crystal; symmetry; theory; remark; ΔHf [eV per atom]
titanium vanadium ruthenium nitride Ti2VRuN4; P-6m2; DFT-HSE06; -; -0.83
ordered Sn0.8Si0.2C; R3m; r2SCAN+rVV10; -; 1.23
In2SnGeGa2S6; Amm2; PET-OMat-S (machine-learned potential); -; -0.34
CaLa2Zn6 intermetallic; P6/mmm; optB88-vdW; -; -0.36
ScOs2 intermetallic; Fd-3m; DFT (LDA); -; -0.30
MgAlInPbO6; R3; r2SCAN+rVV10; -; -2.25
LaLuCu2O4; P-3m1; DFT-PBEsol; -; -2.33
TeSeO4; P-1; TM; doubtful: it includes the strain energy of another functional's geometry; -0.90
AuGeBi; P3m1; DFT-HSE06; doubtful: it includes the strain energy of another functional's geometry; 0.14
calcium vanadium oxide CaV2O4; Fd-3m; DFT-HSE06; doubtful: it includes the strain energy of another functional's geometry; -2.75
strontium telluride Sr4Te3; R-3m; DFT (LDA); doubtful: it includes the strain energy of another functional's geometry; -1.44
hafnium titanium carbide HfTi2C2; P3m1; RPA@r2SCAN; doubtful: it includes the strain energy of another functional's geometry; -0.71
C28F14S2; P-1; DFT-r2SCAN; doubtful: it includes the strain energy of another functional's geometry; -0.57
NiAg2CuIn2 intermetallic; P3m1; DFT-PBEsol; -; 0.00
tantalum molybdenum selenide Ta4MoSe10; Cm; vdW-DF-cx; doubtful: it includes the strain energy of another functional's geometry; -0.80
Mo2WTaSi2Ge6; Imm2; DFT-r2SCAN; -; -0.11
AgBC4P4; P-43m; DFT-r2SCAN; -; 0.94
yttrium aluminum indium oxide Y4AlIn3O12; P-1; MACE-MPA-0 (machine-learned potential); -; -2.84
Mg2CdZnTe4; Cm; DFT-PBEsol; -; -0.59
MgCdSSe; R3m; DFT-HSE06; doubtful: it includes the strain energy of another functional's geometry; -1.12
Rb6Bi2SC4O16; Fd-3; DFT-PBEsol; -; -1.55
AuHg2GaTe4; I-42m; PET-OMat-S (machine-learned potential); -; -0.20
Pb3Cl4Br2; P-3m1; DFT-r2SCAN; -; -1.30
lanthanum platinum aluminum germanide LaPtAlGe; Cmcm; vdW-DF3-opt2; doubtful: it includes the strain energy of another functional's geometry; -1.04
Hf5C4O; R-3m; SevenNet-0 (machine-learned potential); -; -1.34
Ca2CuGa3Al4 intermetallic; P-4m2; DFT-r2SCAN; -; -0.38
titanium niobium molybdenum carbide Ti2NbMoC3; Cm; DFT-PBEsol; -; -0.71
sodium rhenium fluoride NaReF6; Fm-3m; SCAN+rVV10; -; -2.47
Cs2CuNiCl6; P-3m1; DFT-r2SCAN; -; -1.47
Au2AgSn intermetallic; P4/mmm; vdW-DF-cx; -; -0.08
ZnSn2O2Cl2; C2/m; rev-vdW-DF2; -; -1.41
CuNaPS4; I-4; mBEEF; doubtful: it includes the strain energy of another functional's geometry; -0.53